Simulation summary

DFT (LDA) run on monoclinic SnPt3S2Se6 (space group #6), 2D slab, 1-layer-thick film (remark: doubtful: it includes the strain energy of another functional's geometry) finished: ΔEf = -0.36 eV/atom
r2SCAN+SOC run on tetragonal BaCuBi (space group #109), (110) face, 8.3 Å thick (remark: doubtful: it includes the strain energy of another functional's geometry) finished: surface formation energy = 0.52 J/m^2
DFT-HSE06 run on tetragonal YRu2Ga2B (space group #123), Pt substitutional on Ru (Pt(Ru)), site fraction 1/8 finished: ΔE_sub = -0.13 eV
rVV10 run on monoclinic Pd2GeO6 (space group #12), 2D slab, 3L finished: EA = 6.80 eV
DFT-r2SCAN run on orthorhombic Sr2TiNbB8 (space group #71) finished: ΔEf = -0.46 eV/atom
DFT-HSE06 run on tetragonal Ta3Au (space group #123) (remark: doubtful: it includes the strain energy of another functional's geometry) finished: ΔEf = -0.04 eV/atom
MACE-MPA-0 (machine-learned potential) run on orthorhombic Hf8InGaC4Te2 (space group #44) finished: ΔEf = -0.82 eV/atom
MACE-MPA-0 (machine-learned potential) run on monoclinic Cd3Zn13Au2Se12Te6 (space group #8), middle dopant pair finished: pair interaction energy (negative = attractive) = 0.009 eV
DFT-r2SCAN run on tetragonal MoPt5Cu4 (space group #123), (110) face, 3.9 Å thick finished: N(E) within ~0.2 eV of EF = 0.995 states/eV per atom
DFT-r2SCAN run on tetragonal Al8NP7 (space group #115), neutral O interstitial defect (O(i)), 64-atom simulation cell finished: computed max. energy gap near EF = 1.351 eV, computed highest occupied to lowest unoccupied eigenvalue gap = 1.351 eV
DFT-PBEsol run on Pd5InSe (space group P4/mmm), Sn substituting for In, 1 in 4 finished: ΔE_sub = 0.04 eV
DFT-HSE06 run on tetragonal Ti8Si (space group #139), (100) face, 12.9 Å thick (remark: doubtful: it includes the strain energy of another functional's geometry) finished: surface formation energy = 2.08 J/m^2
DFT-HSE06 run on tetragonal ordered In0.5Ga0.5As (space group #121), Pb substitutional on Ga (Pb(Ga)) (site 2 of 2), doped with 12.5% lead finished: computed max. energy gap near EF = 0.213 eV, computed highest occupied to lowest unoccupied eigenvalue gap = 0.000 eV [experiment: In0.5Ga0.5As (alloy): band gap 0.8 eV (polycrystal, 100 K, direct, n = 5e16 to 2.5e18 cm-3, photoconductivity)]
DFT-PBEsol run on KScRu2O6 (space group Imm2), (100) surface, 11.3 Å film (remark: doubtful: this method may have relaxed the cell to another structure than the given one) finished: electron work function = 4.25 eV
HSE03 run on orthorhombic NaO3 (space group #44), (010) face, 13.5 Å thick finished: electron work function = 5.73 eV
MACE-MPA-0 (machine-learned potential) run on tetragonal ordered Hf0.8Zr0.2Co (space group #123), (110) face, 6.6 Å thick finished: surface formation energy = 1.65 J/m^2